Computed values

We ran RPBE on Ag diffusion along the bcc Mo Σ5[001](310) STGB (remark: the same calculation in r2SCAN missed its lab check) and found that its activation energy including any defect formation (along [001]) is 2.32 eV, its activation energy including any defect formation (along [1-30]) is 2.62 eV, its activation energy in the easiest direction minus the bulk's is -1.21 eV and its activation energy in the easiest direction minus the bulk's, plus the segregation energy is -1.90 eV. When grain boundary diffusion of Ar along the Σ5 (210)[001] symmetric tilt grain boundary in fcc Rh is calculated with r2SCAN (remark: this method missed its lab check), the activation energy including any defect formation (along [001]) is 2.15 eV and the activation energy including any defect formation (along [1-20]) is 2.67 eV. We ran PBEsol on Mg diffusion along the Rh(111)/N-terminated TiN(111) coincidence interface (coincidence-site match of 16:13 surface cells, θ = 13.9°, TiN strain -0.4%, -0.4%) (remark: the same calculation in r2SCAN missed its lab check; an idealized interface) and found that its activation energy including any defect formation (along [-101]) is 2.82 eV, its activation energy including any defect formation (along [1-21]) is 2.82 eV, its activation energy in the easiest direction minus the bulk's is -1.10 eV and its activation energy in the easiest direction minus the bulk's, plus the segregation energy is -2.28 eV. We ran RPBE on F diffusion along the Σ9 (114)[1-10] symmetric tilt grain boundary in bcc W (remark: the same calculation in r2SCAN missed its lab check) and found that its activation energy including any defect formation (along [1-10]) is 0.88 eV, its activation energy including any defect formation (along [22-1]) is 3.72 eV, its activation energy in the easiest direction minus the bulk's is -0.26 eV and its activation energy in the easiest direction minus the bulk's, plus the segregation energy is -3.38 eV. When grain boundary diffusion of B along the Σ5 (310)[001] symmetric tilt grain boundary in fcc Ir is calculated with r2SCAN (remark: this method missed its lab check), the activation energy including any defect formation (along [001]) is 1.07 eV, the activation energy including any defect formation (along [1-30]) is 1.02 eV, the activation energy in the easiest direction minus the bulk's is -1.38 eV and the activation energy in the easiest direction minus the bulk's, plus the segregation energy is -3.15 eV. We ran RPBE on Mg in fcc Cu: grain-boundary diffusion, Σ9 (221)[1-10] symmetric tilt (remark: the same calculation in r2SCAN missed its lab check) and found that its activation energy including any defect formation (along [1-10]) is 0.72 eV and its activation energy including any defect formation (along [11-4]) is 1.14 eV. When Pd diffusion along the coincidence interface of Cu(111) with Ti-terminated TiN(111) (matched at 4:3 surface cells, rotated by 30°, TiN strained by -2.4% and -2.4%) is calculated with PBEsol (remark: the same calculation in r2SCAN missed its lab check; an idealized interface), the activation energy including any defect formation (along [-101]) is 1.74 eV and the activation energy including any defect formation (along [1-21]) is 1.74 eV. When Ti diffusion along the coincidence interface of Ir(111) with N-terminated TiN(111) (matched at 16:13 surface cells, rotated by 13.9°, TiN strained by 0.8% and 0.8%) is calculated with r2SCAN (remark: this method missed its lab check; an idealized interface), the activation energy including any defect formation (along [-101]) is 2.36 eV, the activation energy including any defect formation (along [1-21]) is 2.36 eV, the activation energy in the easiest direction minus the bulk's is -2.08 eV and the activation energy in the easiest direction minus the bulk's, plus the segregation energy is -3.44 eV.